First-principles data

Task: estimate the r²SCAN+rVV10 result for In3GaSe3S (Pm).
Answer: harmonic average of the effective mass of holes over crystal directions 0.264 m₀, polycrystalline shear modulus in the Voigt-Reuss-Hill approximation 16.99 GPa, Young's modulus E in the Hill approximation 42.70 GPa and Poisson's ratio (Voigt–Reuss–Hill average) 0.257

Q: What does PBE+D3(BJ) give for monoclinic InSe (C2/m)?
A: The harmonic average of the effective mass of holes over crystal directions is 0.227 m₀.
When InSe (γ, R3m) is measured, the hole mass is 0.17 m_e (along c, photoluminescence).

Q: What does GGA-PBEsol give for InAl4P2As3 (R3m)?
A: The harmonic average of the effective mass of holes over crystal directions is 0.253 m₀, the polycrystalline shear modulus in the Voigt-Reuss-Hill approximation is 38.39 GPa, the Young's modulus E in the Hill approximation is 98.08 GPa, the stiffness matrix element C11 is 131.6 GPa and the stiffness matrix element C12 is 47.46 GPa.

Q: What does DFT-LDA give for MgSnZn4O6 (Cm)?
A: The harmonic average of the effective mass of holes over crystal directions is 2.282 m₀, the polycrystalline shear modulus in the Voigt-Reuss-Hill approximation is 21.64 GPa, the Young's modulus E in the Hill approximation is 61.48 GPa and the maximum phonon frequency at Γ (simulation cell) is 636.1 cm^-1.

Q: What does PBE+D3(BJ) give for an atomically thin sheet of InGaS2 (P-3m1) (3-layer)?
A: The harmonic average of the effective mass of holes over crystal directions is 3.737 m₀.

Task: estimate the r²SCAN+D3(BJ) result for β-zirconium nitride chloride.
Answer: harmonic average of the effective mass of holes over crystal directions 0.962 m₀

Task: estimate the AM05 result for HgInGaTe4 (I-4).
Answer: harmonic average of the effective mass of holes over crystal directions 0.147 m₀

Q: What does GGA-PBE give for Cs6O2ICl (P-6m2) (remark: doubtful)?
A: The harmonic average of the effective mass of holes over crystal directions is 3.504 m₀.

Task: estimate the r²SCAN+D3(BJ) result for an atomically thin sheet of Sn2SSe3 (Cm) (1 layer thick).
Answer: harmonic average of the effective mass of holes over crystal directions 0.409 m₀

Q: What does PBE+D3(BJ) give for a sheet of tetradymite (Bi2Te2S) (R-3m) (1 layer)?
A: The harmonic average of the effective mass of holes over crystal directions is 0.340 m₀.

Q: What does GLLB-SC give for In2AlGaP3As (Amm2)?
A: The harmonic average of the effective mass of holes over crystal directions is 0.233 m₀.

Q: What does GGA-PBE give for ScGaO3 (C2/m) (remark: doubtful)?
A: The harmonic average of the effective mass of holes over crystal directions is 1.512 m₀.

Q: What does vdW-DF-C09 give for NaSc3HgSb2As2 (Cmm2) (remark: doubtful: the gap is so narrow that the bands may be inverted)?
A: The harmonic average of the effective mass of holes over crystal directions is 1.973 m₀.

Task: estimate the GLLB-SC result for a sheet of BN (Fmm2) (5 layers).
Answer: harmonic average of the effective mass of holes over crystal directions 1.543 m₀

Q: What does GGA-PBE give for cubic stannic oxide (Pa-3) (remark: doubtful)?
A: The harmonic average of the effective mass of holes over crystal directions is 2.729 m₀.

Q: What does DFT-LDA give for an atomically thin sheet of Sn2SSe (Pmc21) (1 layer thick)?
A: The harmonic average of the effective mass of holes over crystal directions is 0.145 m₀.

Q: What does DFT-LDA give for Janus SnSSe (remark: doubtful)?
A: The harmonic average of the effective mass of holes over crystal directions is 0.634 m₀.

Q: What does TPSS give for Na4MgCdCl8 (P2/m)?
A: The harmonic average of the effective mass of holes over crystal directions is 1.596 m₀.

Q: What does r2SCAN meta-GGA give for Y2ScInAl8N12 (Cm)?
A: The harmonic average of the effective mass of holes over crystal directions is 1.469 m₀ and the ΔH_mix relative to YScAl4N6 (Cm) and YInAl4N6 (Cm) is -1.634 meV atom⁻¹.

Task: estimate the PBE+D3(BJ) result for GeCN2O (Cc) (remark: doubtful).
Answer: harmonic average of the effective mass of holes over crystal directions 2.215 m₀

Task: estimate the SCAN result for an atomically thin sheet of CeZrO2S2 (R3m) (1 layer thick) (remark: doubtful).
Answer: harmonic average of the effective mass of holes over crystal directions 0.740 m₀

Q: What does GGA-PBEsol give for MgZn3O4 (Amm2)?
A: The harmonic average of the effective mass of holes over crystal directions is 0.625 m₀.

Q: What does PW91 give for HfZrI8 (P2)?
A: The harmonic average of the effective mass of holes over crystal directions is 0.631 m₀.

Task: estimate the RPBE result for Y3AlO6 (Cmc21) (remark: doubtful).
Answer: harmonic average of the effective mass of holes over crystal directions 1.742 m₀

Q: What does r²SCAN+D4 give for a sheet of H4MgCdO4 (C2/m) (1 layer) (remark: doubtful)?
A: The harmonic average of the effective mass of holes over crystal directions is 1.208 m₀.

Q: What does GGA-PBE give for Ga2AlP2As (Imm2)?
A: The harmonic average of the effective mass of holes over crystal directions is 0.216 m₀.

Task: estimate the rVV10 result for yttrium(III) chloride (C2/m).
Answer: harmonic average of the effective mass of holes over crystal directions 1.387 m₀

Q: What does PBE+D3(BJ) give for InGaSe2 (P-3m1)?
A: The harmonic average of the effective mass of holes over crystal directions is 0.146 m₀, the polycrystalline shear modulus in the Voigt-Reuss-Hill approximation is 16.51 GPa, the Young's modulus E in the Hill approximation is 41.68 GPa, the stiffness matrix element C11 is 75.42 GPa and the stiffness matrix element C12 is 22.58 GPa.

Q: What does GGA-PBE give for GaAl4N5 (C2/m) (remark: doubtful)?
A: The harmonic average of the effective mass of holes over crystal directions is 0.752 m₀.

Q: What does PBE+D3(BJ) give for lead monoxide (Pmn21)?
A: The harmonic average of the effective mass of holes over crystal directions is 3.256 m₀.

Q: What does r2SCAN meta-GGA give for WTeMo2O12 (Imm2) (remark: doubtful)?
A: The harmonic average of the effective mass of holes over crystal directions is 1.582 m₀.

Q: What does GGA-PBEsol give for In2Ga2AlP5 (R3m)?
A: The harmonic average of the effective mass of holes over crystal directions is 0.237 m₀, the polycrystalline shear modulus in the Voigt-Reuss-Hill approximation is 40.87 GPa, the Young's modulus E in the Hill approximation is 104.0 GPa, the stiffness matrix element C11 is 136.4 GPa and the stiffness matrix element C12 is 47.71 GPa.